Calculated properties

Within DFT-r2SCAN, the (010) face of Cu$_2$ZnSiSe$_3$S (Pc, No. 7) is found to have a surface energy σ of 0.28 J/m^2. Within DFT-r2SCAN, Ta$_3$GaC$_2$ (P6$_3$/mmc, No. 194) is found to have a net magnetization of 0.00 μB/atom. Within DFT-r2SCAN, Ta$_6$Co$_{16}$Ge$_7$ (Fm$\bar{3}$m, No. 225) is found to have a net magnetization of 0.00 μB/atom. Within r2SCAN+rVV10, interstitial I in Hg$_2$CdTe$_2$S (Cmc2$_1$, No. 36) (remark: may include the filling of a band, with the framework broken) is found to have a single-atom iodine binding energy in the host of -1.50 eV. Within DFT-r2SCAN, calcium titanate (R$\bar{3}$, No. 148) is found to have a heat of formation of -3.41 eV/atom. As measured, CaTiO3 (Pnma) has a formation enthalpy of -1660.6 kJ/mol (298 K). The (151) face of Tb$_2$Zn$_2$Ga$_3$ (Cmcm, No. 63) was studied in DFT-r2SCAN, where its surface energy σ equals 1.19 J/m^2. Within DFT-PBEsol, Sc$_5$Zr$_3$N$_8$ (R$\bar{3}$m, No. 166) is found to have a net magnetization of 0.00 μB/atom. Interstitial H in Bi$_3$AsTe$_6$ (R3m, No. 160) was studied in the study of a defect (r2SCAN+rVV10, against HSE06's band edges), where its defect formation energy at mid-gap under the most favorable growth conditions equals 1.10 eV.